First-principles data

According to r²SCAN, Sr3Ga2ZrO8 (P-3m1) has a Ga 4s orbital occupancy per atom of 0.5, a centre of gravity of the occupied Ga 4s states with respect to the top of the valence band of -5.37 eV, a Ga 4p orbital occupancy per atom of 0.8, a centre of gravity of the occupied Ga 4p states with respect to the top of the valence band of -3.01 eV, a Zr 4d orbital occupancy per atom of 1.9 and a centre of gravity of the occupied Zr 4d states with respect to the top of the valence band of -3.34 eV.

At the r2SCAN+rVV10 level, NaLaCl<sub>4</sub> (C2/c, No. 15) shows a La 5d orbital occupancy per atom of 1.5, a La 4f orbital occupancy per atom of 0.2, a centre of gravity of the occupied La 4f states with respect to the top of the valence band of -1.01 eV, a Cl 3p orbital occupancy per atom of 5.5 and a centre of gravity of the occupied Cl 3p states with respect to the top of the valence band of -1.25 eV.

At the r²SCAN level, Sc3Fe7Ga2 (R-3m) shows a Ga 4p orbital occupancy per atom of 2.6 and a centroid of the occupied Ga 4p PDOS (E<sub>F</sub> = 0) of -3.31 eV.

At the r2SCAN+rVV10 level, FrSb<sub>2</sub>Se<sub>4</sub> (P-1, No. 2) shows a Sb 5s orbital occupancy per atom of 1.8, a centre of gravity of the occupied Sb 5s states with respect to the top of the valence band of -8.56 eV, a Sb 5p orbital occupancy per atom of 2.6, a Se 4p orbital occupancy per atom of 4.5 and a centre of gravity of the occupied Se 4p states with respect to the top of the valence band of -2.38 eV.

According to r²SCAN, AmP3O9 (C2221) has an O 2p orbital occupancy per atom of 4.8 and a centre of gravity of the occupied O 2p states with respect to the top of the valence band of -4.65 eV.

At the r2SCAN+U level, LiMgCrF<sub>6</sub> (P-31c, No. 163) shows a Cr 3d orbital occupancy per atom of 3.9, a centre of gravity of the occupied Cr 3d states with respect to the top of the valence band of -2.01 eV, a F 2p orbital occupancy per atom of 5.7 and a centre of gravity of the occupied F 2p states with respect to the top of the valence band of -3.63 eV.

At the r2SCAN+rVV10 level, Ba<sub>6</sub>AuP<sub>2</sub>N (P2<sub>1</sub>/c, No. 14) shows a N 2p orbital occupancy per atom of 4.7 and a centroid of the occupied N 2p PDOS (E<sub>F</sub> = 0) of -2.01 eV.

According to r²SCAN, Pb<sub>5</sub>ZrTi<sub>4</sub>O<sub>15</sub> (Cmm2, No. 35) has a Pb 6s orbital occupancy per atom of 1.8, a centre of gravity of the occupied Pb 6s states with respect to the top of the valence band of -5.63 eV, a Pb 6p orbital occupancy per atom of 0.9, a centre of gravity of the occupied Pb 6p states with respect to the top of the valence band of -3.49 eV, a Zr 4d orbital occupancy per atom of 1.8 and a centre of gravity of the occupied Zr 4d states with respect to the top of the valence band of -3.70 eV.

At the r2SCAN+rVV10 level, Tl<sub>3</sub>Pu<sub>2</sub>O<sub>7</sub> (Cmmm, No. 65) shows a Tl 6s orbital occupancy per atom of 1.7, a centroid of the occupied Tl 6s PDOS (E<sub>F</sub> = 0) of -3.81 eV, a Tl 6p orbital occupancy per atom of 0.5, a centroid of the occupied Tl 6p PDOS (E<sub>F</sub> = 0) of -3.76 eV, a Pu 6d orbital occupancy per atom of 1.7 and a centroid of the occupied Pu 6d PDOS (E<sub>F</sub> = 0) of -4.84 eV.

At the r²SCAN level, CaLaCo2Ge4 (Amm2) shows a Ge 4s orbital occupancy per atom of 1.4, a centroid of the occupied Ge 4s PDOS (E<sub>F</sub> = 0) of -8.74 eV, a Ge 4p orbital occupancy per atom of 3.0 and a centroid of the occupied Ge 4p PDOS (E<sub>F</sub> = 0) of -3.01 eV.

At the r²SCAN level, La<sub>2</sub>MgIr<sub>4</sub>Sn<sub>3</sub> (P-4m2, No. 115) shows a La 5d orbital occupancy per atom of 2.0, a centroid of the occupied La 5d PDOS (E<sub>F</sub> = 0) of -2.67 eV, a La 4f orbital occupancy per atom of 0.2, a centroid of the occupied La 4f PDOS (E<sub>F</sub> = 0) of -1.84 eV, an Ir 5d orbital occupancy per atom of 8.2 and a centroid of the occupied Ir 5d PDOS (E<sub>F</sub> = 0) of -2.53 eV.

At the r²SCAN level, Ti<sub>3</sub>TaC (C2/m, No. 12) shows a Ti 3d orbital occupancy per atom of 2.8, a centroid of the occupied Ti 3d PDOS (E<sub>F</sub> = 0) of -1.82 eV, a Ta 5d orbital occupancy per atom of 4.1, a centroid of the occupied Ta 5d PDOS (E<sub>F</sub> = 0) of -1.73 eV, a C 2p orbital occupancy per atom of 3.4 and a centroid of the occupied C 2p PDOS (E<sub>F</sub> = 0) of -3.53 eV.

At the r²SCAN level, SrScZn<sub>17</sub> (R3m, No. 160) shows a Sc 3d orbital occupancy per atom of 2.3, a centroid of the occupied Sc 3d PDOS (E<sub>F</sub> = 0) of -1.48 eV, a Zn 3d orbital occupancy per atom of 10 and a centroid of the occupied Zn 3d PDOS (E<sub>F</sub> = 0) of -7.76 eV.

According to r²SCAN, Y4PdPSe2 (P2/m) has a Se 4p orbital occupancy per atom of 4.6 and a centroid of the occupied Se 4p PDOS (E<sub>F</sub> = 0) of -4.59 eV.

According to r²SCAN, Hf3Mo2Ga3 (P63/mcm) has a Hf 5d orbital occupancy per atom of 3.0, a centroid of the occupied Hf 5d PDOS (E<sub>F</sub> = 0) of -1.94 eV, a Mo 4d orbital occupancy per atom of 5.2, a centroid of the occupied Mo 4d PDOS (E<sub>F</sub> = 0) of -2.20 eV, a Ga 4s orbital occupancy per atom of 1.0 and a centroid of the occupied Ga 4s PDOS (E<sub>F</sub> = 0) of -6.99 eV.

According to r²SCAN, HfCo<sub>6</sub>As<sub>4</sub> (P-6m2, No. 187) has a Hf 5d orbital occupancy per atom of 3.1, a centroid of the occupied Hf 5d PDOS (E<sub>F</sub> = 0) of -3.70 eV, a Co 3d orbital occupancy per atom of 7.9, a centroid of the occupied Co 3d PDOS (E<sub>F</sub> = 0) of -2.30 eV, an As 4s orbital occupancy per atom of 1.6 and a centroid of the occupied As 4s PDOS (E<sub>F</sub> = 0) of -12.88 eV.

According to r²SCAN, Ba2HfTcO6 (Fm-3m) has a Ba 5p orbital occupancy per atom of 5.9, a centre of gravity of the occupied Ba 5p states with respect to the top of the valence band of -11.96 eV, a Hf 5d orbital occupancy per atom of 1.8, a centre of gravity of the occupied Hf 5d states with respect to the top of the valence band of -4.43 eV, a Tc 4d orbital occupancy per atom of 4.8 and a centre of gravity of the occupied Tc 4d states with respect to the top of the valence band of -3.58 eV.

At the r2SCAN+rVV10 level, CsKPdTe<sub>2</sub> (Imm2, No. 44) shows a Cs 5p orbital occupancy per atom of 6.0, a centre of gravity of the occupied Cs 5p states with respect to the top of the valence band of -8.80 eV, a K 3p orbital occupancy per atom of 6.0, a centre of gravity of the occupied K 3p states with respect to the top of the valence band of -14.63 eV, a Pd 4d orbital occupancy per atom of 9.3 and a centre of gravity of the occupied Pd 4d states with respect to the top of the valence band of -2.41 eV.

At the r2SCAN+U level, SrCoO<sub>3</sub> (Cmc2<sub>1</sub>, No. 36) shows a Co 3d orbital occupancy per atom of 6.8, a centroid of the occupied Co 3d PDOS (E<sub>F</sub> = 0) of -5.00 eV, an O 2p orbital occupancy per atom of 5.1 and a centroid of the occupied O 2p PDOS (E<sub>F</sub> = 0) of -2.54 eV.

According to r²SCAN, Cu3TaS4 (Pmn21) has a Cu 3d orbital occupancy per atom of 9.7, a centre of gravity of the occupied Cu 3d states with respect to the top of the valence band of -2.06 eV, a Ta 5d orbital occupancy per atom of 3.6, a S 3p orbital occupancy per atom of 4.8 and a centre of gravity of the occupied S 3p states with respect to the top of the valence band of -4.25 eV.

At the r²SCAN level, LaCrSi (Pnma) shows a La 5d orbital occupancy per atom of 2.3, a centre of gravity of the occupied La 5d states with respect to the top of the valence band of -2.24 eV, a La 4f orbital occupancy per atom of 0.2, a centre of gravity of the occupied La 4f states with respect to the top of the valence band of -1.50 eV, a Cr 3d orbital occupancy per atom of 4.9 and a centre of gravity of the occupied Cr 3d states with respect to the top of the valence band of -1.98 eV.

At the r²SCAN level, CaNi<sub>4</sub>B (P6/mmm, No. 191) shows a Ni 3d orbital occupancy per atom of 8.9, a centroid of the occupied Ni 3d PDOS (E<sub>F</sub> = 0) of -1.83 eV, a B 2p orbital occupancy per atom of 2.8 and a centroid of the occupied B 2p PDOS (E<sub>F</sub> = 0) of -4.28 eV.

At the r2SCAN+U level, K<sub>2</sub>NiRhF<sub>6</sub> (I4/mmm, No. 139) shows a F 2p orbital occupancy per atom of 5.7 and a centre of gravity of the occupied F 2p states with respect to the top of the valence band of -5.06 eV.

According to r²SCAN, La<sub>6</sub>ZnGe<sub>2</sub> (Immm, No. 71) has a La 5d orbital occupancy per atom of 2.2, a centroid of the occupied La 5d PDOS (E<sub>F</sub> = 0) of -1.27 eV, a La 4f orbital occupancy per atom of 0.1, a centroid of the occupied La 4f PDOS (E<sub>F</sub> = 0) of -1.01 eV, a Zn 3d orbital occupancy per atom of 9.9 and a centroid of the occupied Zn 3d PDOS (E<sub>F</sub> = 0) of -6.95 eV.

At the r2SCAN+rVV10 level, RbKNa2Te2 (P4mm) shows a Te 5p orbital occupancy per atom of 5.3 and a centre of gravity of the occupied Te 5p states with respect to the top of the valence band of -0.69 eV.

At the r2SCAN+rVV10 level, Au2SeBr6 (C2/c) shows an Au 5d orbital occupancy per atom of 9.7, a centre of gravity of the occupied Au 5d states with respect to the top of the valence band of -2.46 eV, a Se 4p orbital occupancy per atom of 3.2, a Br 4p orbital occupancy per atom of 5.2 and a centre of gravity of the occupied Br 4p states with respect to the top of the valence band of -2.72 eV.

At the r2SCAN+U level, RbCuPuCl<sub>5</sub> (C2/c, No. 15) shows a Rb 4p orbital occupancy per atom of 6.0, a centre of gravity of the occupied Rb 4p states with respect to the top of the valence band of -10.81 eV, a Cu 3d orbital occupancy per atom of 9.8, a centre of gravity of the occupied Cu 3d states with respect to the top of the valence band of -0.39 eV, a Pu 6d orbital occupancy per atom of 1.8 and a Pu 5f orbital occupancy per atom of 5.3.

At the r²SCAN level, Zr<sub>4</sub>NbNi<sub>4</sub>P<sub>4</sub> (I4/m, No. 87) shows a Zr 4d orbital occupancy per atom of 3.2, a centroid of the occupied Zr 4d PDOS (E<sub>F</sub> = 0) of -2.71 eV, a Nb 4d orbital occupancy per atom of 4.4, a centroid of the occupied Nb 4d PDOS (E<sub>F</sub> = 0) of -1.88 eV, a Ni 3d orbital occupancy per atom of 8.9 and a centroid of the occupied Ni 3d PDOS (E<sub>F</sub> = 0) of -2.19 eV.

At the r²SCAN level, Y<sub>2</sub>ScSnC (P4/mmm, No. 123) shows an Y 4d orbital occupancy per atom of 2.1, a Sc 3d orbital occupancy per atom of 1.7, a centroid of the occupied Sc 3d PDOS (E<sub>F</sub> = 0) of -2.19 eV, a Sn 5s orbital occupancy per atom of 1.4, a centroid of the occupied Sn 5s PDOS (E<sub>F</sub> = 0) of -7.92 eV and a Sn 5p orbital occupancy per atom of 3.2.

According to r²SCAN, La<sub>3</sub>Fe<sub>2</sub>Ru<sub>4</sub> (P-1, No. 2) has a La 5d orbital occupancy per atom of 2.4, a centroid of the occupied La 5d PDOS (E<sub>F</sub> = 0) of -2.30 eV, a La 4f orbital occupancy per atom of 0.2, a centroid of the occupied La 4f PDOS (E<sub>F</sub> = 0) of -1.49 eV, a Fe 3d orbital occupancy per atom of 6.5 and a centroid of the occupied Fe 3d PDOS (E<sub>F</sub> = 0) of -2.96 eV.

According to r²SCAN, Pd<sub>3</sub>AgBi (P2<sub>1</sub>/m, No. 11) has a Bi 6p orbital occupancy per atom of 3.1 and a centroid of the occupied Bi 6p PDOS (E<sub>F</sub> = 0) of -4.12 eV.

According to r²SCAN, SrAu<sub>10</sub>In (Pmmm, No. 47) has an Au 5d orbital occupancy per atom of 9.8, a centroid of the occupied Au 5d PDOS (E<sub>F</sub> = 0) of -4.52 eV, an In 5s orbital occupancy per atom of 1.7, a centroid of the occupied In 5s PDOS (E<sub>F</sub> = 0) of -4.61 eV, an In 5p orbital occupancy per atom of 1.8 and a centroid of the occupied In 5p PDOS (E<sub>F</sub> = 0) of -3.66 eV.